First-principles data

crystal	space group	theory	result	experiment
rhombohedral ZnPtO2	R-3m, #166	r2SCAN	density 10.71 g/cm³; energy above competing phases 153 meV/atom; cohesive energy 4.14 eV/atom; states at Fermi level 0.67 per eV per atom	-
orthorhombic Sr3ZrO5	Immm, #71	r2SCAN	density 4.97 g/cm³; cohesive energy 6.02 eV/atom	-
orthorhombic TaGe	Cmcm, #63	r2SCAN	density 12.59 g/cm³; cohesive energy 5.97 eV/atom; states at Fermi level 0.55 per eV per atom	-
triclinic Mg3NbO5	P1, #1	r2SCAN	density 4.39 g/cm³; energy above competing phases 38 meV/atom; cohesive energy 5.77 eV/atom	-
monoclinic RhVOF4	Cc, #9	r2SCAN+U	density 5.16 g/cm³; energy above competing phases 88 meV/atom	-
tetragonal Li2Mn4GaGe	P4/mmm, #123	r2SCAN	density 5.48 g/cm³; energy above competing phases 93 meV/atom; cohesive energy 3.03 eV/atom; states at Fermi level 0.23 per eV per atom	-
trigonal Mg2NiP2	P3, #143	r2SCAN+rVV10	density 3.20 g/cm³; energy above competing phases 80 meV/atom; cohesive energy 3.76 eV/atom; states at Fermi level 0.18 per eV per atom	-
orthorhombic-I HfO2	Pbca	r2SCAN	density 10.55 g/cm³; energy above competing phases 15 meV/atom; cohesive energy 7.80 eV/atom	HfO2 (phase not stated): density = 10.108 g/cm³ (X-ray diffraction), cohesive energy = 7.815 eV per atom (heats of formation)
monoclinic NbVO4F2	P21/c, #14	r2SCAN+rVV10	density 4.03 g/cm³; energy above competing phases 6 meV/atom; cohesive energy 6.01 eV/atom	-
triclinic RuSiO6	P-1, #2	r2SCAN+U+rVV10	density 3.61 g/cm³; energy above competing phases 79 meV/atom	-
orthorhombic NiHf2O5	Cmcm, #63	r2SCAN+U	density 7.82 g/cm³; energy above competing phases 105 meV/atom	-
cubic TiCo2Be	Fm-3m, #225	PBEsol	density 6.90 g/cm³; energy above competing phases -66 meV/atom; states at Fermi level 0.13 per eV per atom	-